PBEsol run on Hf3Co3GeSi2 (P-6), +6.75% shear strain between [11-20] and [0001] finished: mean nearest-neighbour (NN) spacing = 2.457 Å, shortest Co–X distance (X in the first shell) = 2.355 Å, longest Co–X distance (X = first-shell neighbor) = 3.159 Å
PBE run on CdSc2O4 (Fd-3m), on the lattice of CdIn2O4 finished: mean nearest-neighbour (NN) spacing = 2.201 Å, mean distance between the scandium site and the 6 closest atoms = 2.185 Å
LDA run on trigonal ordered YGa0.5Al1.5N3 (P3m1), at the lattice parameters of Sc2GaAl3N6 finished: mean nearest-neighbour (NN) spacing = 2.061 Å, mean distance between the yttrium site and the 6 closest atoms = 2.239 Å
PBE+D3(BJ) run on trigonal Bi2Lu2AsCl (P3m1), at the lattice parameters of Y2Bi2AsCl finished: mean nearest-neighbour (NN) spacing = 2.951 Å, average distance from the Lu site to its first coordination shell = 3.217 Å
PBE+D3(BJ) run on monoclinic ReMo2S6 (Cm), biaxially strained by -4.5% in the (001) plane, cell otherwise fixed finished: mean nearest-neighbour (NN) spacing = 2.375 Å, shortest Mo–X distance (X in the first shell) = 2.378 Å, longest Mo–X distance (X = first-shell neighbor) = 2.387 Å
PBE run on rhombohedral Mn2NH (R-3m), at the lattice parameters of Mn2NF finished: mean nearest-neighbour (NN) spacing = 2.163 Å, mean distance between the hydrogen site and the 6 closest atoms = 2.286 Å
LDA run on tetragonal ordered PbS0.6Te0.4 (I4/mmm), biaxially strained by +1.5% in the (110) plane, cell otherwise fixed finished: mean nearest-neighbour (NN) spacing = 2.955 Å, shortest Te–X distance (X in the first shell) = 3.066 Å, longest Te–X distance (X = first-shell neighbor) = 3.326 Å
PBEsol run on rhombohedral CdBe3S2Se2 (R3m), at the lattice parameters of Be3ZnS2Se2 finished: mean nearest-neighbour (NN) spacing = 2.135 Å, mean distance between the cadmium site and the 4 closest atoms = 2.503 Å